| Compound | Space group | Case | Functional | Calculated bandgap [eV] |
|---|---|---|---|---|
| thallium cobalt trichloride | P6₃/mmc | -0.8% biaxial strain in the (10-10) plane | PBEsol+DMFT | 3.18 |
| rubidium hexachlorozirconate | R3̄ | - | r²SCAN | 4.02 |